{"formula": "double perovskite Sr2AlTaO6", "sg": "Fm-3m", "xc": "SevenNet-l3i5 (machine-learned potential)", "E_form [eV atom⁻¹]": -3.07}
{"formula": "zinc metasilicate", "sg": "Pmma", "xc": "RPA@r2SCAN", "E_form [eV atom⁻¹]": -2.44, "experimental value": "ZnSiO3 (phase not stated): formation enthalpy = -1262 kJ/mol"}
{"formula": "AlCr2N", "sg": "P63/mmc", "xc": "DFT (PBEsol)", "E_form [eV atom⁻¹]": -0.44}
{"formula": "Ti2Hf2CaSr2BaO12", "sg": "R3m", "xc": "r2SCAN meta-GGA", "E_form [eV atom⁻¹]": -3.57}
{"formula": "Ru4Cr", "sg": "I4/m", "xc": "DFT (PBEsol)", "E_form [eV atom⁻¹]": 0.12}
{"formula": "CuPdLa2", "sg": "P4/mmm", "xc": "HSE06 hybrid DFT", "remark": "doubtful: it includes the strain energy of another functional's geometry", "E_form [eV atom⁻¹]": -0.52}
{"formula": "HfCoGa2", "sg": "Cmcm", "xc": "SevenNet-0 (machine-learned potential)", "E_form [eV atom⁻¹]": -0.48}
{"formula": "VZr2Hf3N6", "sg": "P3m1", "xc": "DFT-LDA", "remark": "doubtful: it includes the strain energy of another functional's geometry", "E_form [eV atom⁻¹]": -1.93}